Formula, Symmetry, Case, Theory, Remark, Result
organosilicate glass (SiCOH) with CH3/Si = 1 (Si22C22O33H66 model), -, "reaction Si-O + NH3 → Si-NH2 + H-O of one molecule with one Si-O bond, at one 1.63 Å bond picked as typical, with the attacked Si bonded to 3 O and 1 C, and the leaving O to 2 Si at an angle of 133° to the bond", PBE0-D3(BJ) on r2SCAN+rVV10 geometries, not checked against measurements; the glass is a bond-switching model, energy of the pre-reaction complex relative to the gas-phase molecule and the bare glass -0.11 eV
reaction Ru(dmbd)(CO)3(g) + 6 NH3(g) → Ru(s) + 6 HCN(g) + 3 CO(g) + 11 H2(g), -, "dmbd: 2,3-dimethylbutadiene", ωB97M-V with measured sublimation enthalpies, this method missed its lab check, reaction enthalpy ΔH at T = 298 K 12.80 eV
OH-terminated amorphous SiO2 (4.1 OH nm⁻²), -, "tetrakis(dimethylamido)zirconium adsorbed on a full inhibitor layer of bis(dimethylamino)dimethylsilane (bound by SiMe2(NMe2)2 + H* → SiC4H12N* + C2H7N; 2.1 per nm²), less one molecule per cell,, 1.45 nm² cell", r2SCAN+rVV10, not checked against measurements; one patch of a glass that a learned potential made; the reference layer relaxed to a lower form; the slab has a lower form, E_ads of the molecule (negative = bound) -0.77 eV
amorphous In-Ga oxide (In:Ga = 3:1), -, "In atom (bonded to 5 O; 3.28 Å from the defect) at an O vacancy (charge 0; the missing O was bonded to 3 In and 1 Ga; nearest metals Ga at 1.5 Å, In at 1.8 Å, In at 2.4 Å, In at 3.3 Å and Ga at 3.3 Å)", r2SCAN, not checked against measurements; a learned potential made the glass; with the core hole its sign may differ, initial-state In 1s core-level binding energy shift relative to the In average in the defect-free film 0.34 eV; initial-state In 1s core-level shift (CLS) from the same atom's binding energy in the pristine structure -0.13 eV
aqueous-phase silicon–nitrogen bond hydrolysis assisted by H3PO4 in silicon nitride modeled as the Si(NH2)(OH)2-NH2 cluster, -, "3 further explicit waters, etchant at 1 mol/L, associative path", PBE0-D3(BJ)/SMD//B3LYP-D4, this method missed its lab check; the change with temperature is unreliable; ωB97M-V's Si-N barriers are far below those from measured etch rates, decadic logarithm of the Eyring–Polanyi rate per bond in s⁻¹ at 80 °C with etchant at 1 mol dm⁻³ 8.7; decadic logarithm of the Eyring–Polanyi rate per bond in s⁻¹ at 160 °C with etchant at 1 mol dm⁻³ 9.6
amorphous Al2O3 with 7.2 OH per nm², -, "surface O atom (bonded to H and 2 Al; donating an H bond to O; 2.5 Å below the adsorbate-free surface's top heavy atom) beside intact adsorbed AlCl3, coverage 0.90 per nm²", HSE06 ΔSCF on r2SCAN+rVV10 geometries, "its lab check passed, but had no case like this; one small patch, and a learned potential made the glass; the surface is metastable, as it has a lower form; a bond of the surface opens", O 1s XPS binding energy referred to the vacuum level of the surface before adsorption and calibrated to a single measured peak 538.01 eV; O 1s BE shift from the substrate signal 2.02 eV
bimolecular surface reaction of CH3CH2OH and N(CH3)2 adsorbates to HN(CH3)2 and CH3CH2O adsorbates on the (110) face of molybdenum, -, -, r2SCAN+rVV10//rev-vdW-DF2, not checked against measurements, energy of reaction with all species adsorbed separately -0.90 eV
bare monoclinic HfO2(001), -, "surface Hf atom (bonded to 4 O, and to O of the adsorbate; 0.8 Å below the adsorbate-free surface's top heavy atom) beside intact adsorbed acetic acid, coverage 0.95 per nm²", r2SCAN+rVV10, "the surface is metastable, as it has a lower form; at best metastable, as a reacted form is lower; a bond of the surface opens", smallest bond length d(Hf–O) 1.92 Å; longest Hf–O bond length 2.22 Å; bond length between surface Hf and adsorbate O 1.98 Å
bcc Mo(110) / 4 atomic planes of bcc Ta(110) / CsCl-type NiAl(110) junction, -, "listed from the bottom up, matched at 6:6:4 surface cells, strained by up to 2.4%, each crystal's close-packed rows turned from the last one's by 0° then 16°", r2SCAN, an idealized interface; a layer is distorted or partly rebuilt, interlayer spacing (between the Ta and the upper NiAl) 2.35 Å; smallest nearest-neighbour Ta–Al separation between tantalum and the upper NiAl crystal 2.77 Å; smallest nearest-neighbour Ta–Ni separation between tantalum and the upper NiAl crystal 2.69 Å
a 5-atom Rh cluster on bare α-MoO3(010), -, unreacted with the surface, rev-vdW-DF2, the same calculation in r2SCAN+rVV10 missed its lab check; an atom lies within the surface, energy of the heaped or upright form less the flat-lying form -0.32 eV
Co substituting for Si at the (011) twin boundary in C54 TiSi2, -, "0.88 solute atoms per nm², with a the shortest axis and c the longest", r2SCAN + Landauer transport, this method missed its lab check on pure metals' clean boundaries; what a magnetic solute adds depends strongly on the functional; the functionals differ on the solute's moment; may not be converged, solute-induced increase in specific grain boundary resistance 0.249 fΩ m²; RA 1.08 fΩ m²; mean probability of electron backscattering at the interface 39.7 %; Landauer conductance per unit cross-sectional area 0.3690 ×10¹⁵ S/m²
amorphous InGaZnO4, -, "Zn atom (bonded to 5 O; 2.51 Å from the defect) at interstitial H (charge +1; as a hydroxyl; nearest metals Ga at 2.4 Å, Zn at 2.5 Å, Zn at 2.7 Å, Zn at 2.8 Å and Ga at 3.0 Å)", HSE06 on r2SCAN geometries, such values missed their lab check; a learned potential made the glass, zinc-67 quadrupolar coupling C_Q 27.8 MHz
isolated Ru atom on Co(0001) precovered with 1/4 monolayer of S, -, -, RPBE, the added element's arrangement is assumed, "adatom–Co bond length (shortest) at the lowest-barrier diffusion transition state 2.38 Å; adatom height at the transition state of the easiest hop, relative to the clean surface's outermost atom 0.32 Å; Bader charge in the transition state (TS) of the easiest hop 0.29 e; abs(m_s) of the adatom from Hirshfeld partitioning, saddle point of the lowest-barrier hop 2.20 μ_B"
hydroxylated cubic bixbyite In2O3(111) (3.4 bridging OH/nm²), -, -, r2SCAN ΔSCF on r2SCAN+rVV10 geometries, -, "O 1s binding energy (interior line, about 4 Å deep, referenced to the vacuum level, calibrated to one measured line) 533.87 eV"
electron-impact ion-pair formation from gas-phase NbO(OH)3 giving Nb(OH)3⁺ and O⁻, -, -, ωB97M-V//ωB97X-D3(BJ), not checked against measurements, "E_th (thermochemical, 0 K) 12.55 eV"
intermediate in the aqueous cleavage of the Si-Si bond of Si(SiH3)F2-SiH3 (a cluster model of silicon) by water (helped by NH3), -, "3 further explicit waters, etchant at 1 mol/L, associative path; at this point: adduct", B3LYP-D4/C-PCM, -, Si–Si_LG distance (LG: leaving group) 2.354 Å; interatomic distance between Si and O in the new bond 1.700 Å; angle θ between the newly formed bond and the bond to the leaving group (LG) 118 °
gaseous SiMe3(OAc), -, name: (acetato)trimethylsilane, ωB97X-D3(BJ), -, centre-to-ligand Si–C distance 1.860 Å; shortest center-to-ligand Si-O distance 1.709 Å; maximum centre-to-ligand Si–O distance 2.926 Å; C-Si-C bond angle (min.) 111 °; largest C–Si–C bond angle 112 °; min ∠C-Si-O 83 °
GaN, -, "Ga-site B adjacent to a native Ga interstitial (B_Ga–Ga_i), charge +1, atom: N with 1 B at 1.27 Å and 3 Ga at 2.05 to 2.08 Å, 1.3 Å from the defect", HSE06 ΔSCF on r2SCAN geometries, such values missed their lab check, N 1s core-level shift relative to the perfect crystal 1.60 eV
reaction ZnCl(OCH2CF3)(g) → ZnCl(g) + OCH2CF3(g), -, -, B2GP-PLYP-D3(BJ)//ωB97X-D3(BJ), not checked against measurements, BDE(0 K) 3.76 eV
hexagonal Pd2Si, #189, "H trapped at a vacancy of Si, the lowest of the inequivalent Si sites", r2SCAN+rVV10 on rescaled r2SCAN geometries, not checked against measurements, log₁₀(N_vac/N_host) for a trapped H fraction of 0.5 at T = 100 °C -11.3; log₁₀(N_vac/N_host) for a trapped H fraction of 0.5 at T = 400 °C -6.4; log₁₀(N_vac/N_host) for a trapped H fraction of 0.5 at T = 800 °C -4.1
interstitial O at the asymmetric 52.2° grain boundary (3 -4 0)/(2 -11 10) (Σ75) in fcc Cu, -, "site ranked 31 of 96 from the most stable by a learned potential, 1.04 solute atoms per nm²", PBEsol + Landauer transport, the same calculation in r2SCAN missed its lab check on pure metals' clean boundaries, solute-induced increase in specific grain boundary resistance 0.104 fΩ m²; RA 0.299 fΩ m²; mean probability of electron backscattering at the interface 25.9 %; Landauer conductance per unit cross-sectional area 0.8665 ×10¹⁵ S/m²
wurtzite GaN with 33.3% Dy on the cation sublattice, -, "stress-free, one quasi-random Ga32Dy16N48 cell, lowest unconstrained path found for polarization reversal in 48 formula units", r2SCAN+rVV10, not checked against measurements, energy barrier for polarization reversal 57.6 meV per formula unit
"Si(100)-(2×1), with one H on each dimer atom", -, "reaction AcOH → C2H4O2* (in which the surface's Si-Si bond parts; AcOH = acetic acid), 1.18 nm² cell, gas at 10 Pa", transition-state theory on rev-vdW-DF2//r2SCAN+rVV10, this method missed its lab check on sticking probabilities; with estimated vibrations, "log10 of the net rate per site in s⁻¹ at 150 °C, ignoring competing reactions -14.6; log10 of the net rate per site in s⁻¹ at 250 °C, ignoring competing reactions -11.8; log10 of the net rate per site in s⁻¹ at 350 °C, ignoring competing reactions -9.8; log10 of the net rate per site in s⁻¹ at 450 °C, ignoring competing reactions -9.2"
anatase TiO2 with 2 Sc for Ti and 1 O vacancy in 16 formula units, -, "lowest arrangement found, stress-free, space group Pm, the ideal anatase cell's axes a ≤ b", PBEsol on r2SCAN+rVV10 geometries, not checked against measurements, mean Born effective charge Z*_aa of Sc 4.63 e; bb component of the Born effective charge tensor averaged over Sc sites 3.90 e; average c-axis Born charge of scandium 4.35 e; mean Born effective charge Z*_aa of Ti 6.34 e; bb component of the Born effective charge tensor averaged over Ti sites 5.99 e; average c-axis Born charge of titanium 5.46 e
the reaction CHCHCH* → C2H2* + CH* on Si-terminated PtSi(011) (axes b < a < c), -, -, harmonic transition-state theory on optB88-vdW//rev-vdW-DF2, the same calculation in rev-vdW-DF2 missed its lab check on barriers; the surface itself rearranges, "log10 of the rate constant of the forward reaction in s⁻¹ at 200 °C -11.9; log10 of the rate constant of the forward reaction in s⁻¹ at 300 °C -7.5; log10 of the rate constant of the forward reaction in s⁻¹ at 400 °C -4.4; log10 k_b (s⁻¹ per site, unit coverages) at 300 °C 3.0"
isolated neutral Ge–Y diatomic system, -, "lowest electronic state found, head-on collision, by centre-of-mass energy", scalar-relativistic LDA, not checked against measurements, minimum internuclear distance at a collision energy of 1 eV 1.870 Å; minimum internuclear distance at a collision energy of 3 eV 1.781 Å; minimum internuclear distance at a collision energy of 10 eV 1.597 Å; minimum internuclear distance at a collision energy of 30 eV 1.369 Å; minimum internuclear distance at a collision energy of 100 eV 1.090 Å; minimum internuclear distance at a collision energy of 300 eV 0.837 Å
reaction P(SiH3)2(g) → P(SiH3)(g) + SiH3(g), -, -, CCSD(T)//ωB97X-D3(BJ), not checked against measurements, BDE(0 K) 2.85 eV
electron-impact ion-pair formation from gas-phase GeHBr giving GeBr⁺ and H⁻, -, -, ωB97M-V//ωB97X-D3(BJ), not checked against measurements, "E_th (thermochemical, 0 K) 9.24 eV"
the aqueous oxidation of the Ge-Si bond of Ge(SiH3)(OH)2-SiH3 (a cluster model of SiGe) by Br2, -, "3 further explicit waters, etchant at 1 mol/L, one-step oxidation", ωB97M-V/C-PCM//B3LYP-D4, this method missed its lab check; ωB97M-V's barriers for Ge and SiGe are far above those from measured etch rates, "overall free-energy barrier ΔG‡ (25 °C, largest climb from the reactants or any earlier minimum) 87.9 kJ/mol; decadic logarithm of the Eyring–Polanyi rate per bond in s⁻¹ at 25 °C with etchant at 1 mol dm⁻³ -2.6"
coherently strained Pt on Hf(0001), -, 1 monolayer, r2SCAN+rVV10, the slab's magnetism may be an artefact, "workfunction 4.31 eV; shortest interfacial bond length to substrate Hf 2.66 Å; magnitude of the topmost atomic layer's Hirshfeld magnetic moment per atom (spin only) 0.00 μ_B; surface d-band center vs. E_F, top layer -2.57 eV"
hexagonal TaN, #189, "H trapped at a vacancy of N, H next to 5 Ta and 2 N", r2SCAN, not checked against measurements, "E_b of interstitial H to the vacancy (no ZPE, E_b > 0 for attraction) 0.73 eV; interstitial H–vacancy binding energy including zero-point energy (positive = attractive) 0.79 eV"
rutile TiO2 with 7 Ge for Ti in 8 formula units, -, "one quasi-random cell, stress-free, space group Immm, the ideal rutile cell's axes a ≤ b, single domain at 0 K and fixed strain", LDA, the same calculation in r2SCAN+rVV10 missed its lab check; undoped rutile TiO2 comes out much too soft, smallest eigenvalue of the static dielectric tensor 13.9; intermediate principal static relative permittivity 17.8; maximum static dielectric eigenvalue ε_max 22.0